Calculated properties

When triclinic Rb2CdCr2O8·2H2O (P-1, triclinic) is calculated with DFT-r2SCAN, the Rb 4p orbital occupancy per atom is 6.0, the rubidium 4p band centre (filled states only, valence band top at zero) is -8.15 eV, the Cd 4d orbital occupancy per atom is 9.9, the cadmium 4d band centre (filled states only, valence band top at zero) is -5.90 eV, the Cr 3d orbital occupancy per atom is 3.9 and the chromium 3d band centre (filled states only, valence band top at zero) is -3.38 eV.

We ran r2SCAN+rVV10 on monoclinic K3Sb2 (C2/c, monoclinic) and found that its principal component of the electric field gradient at the antimony site is 27.3 ×10²¹ V/m², its asymmetry parameter of the electric field gradient at Sb is 0.22, its Sb NQCC (absolute value) is 358 MHz and its position of the highest-frequency peak in the antimony NQR spectrum is 106 MHz.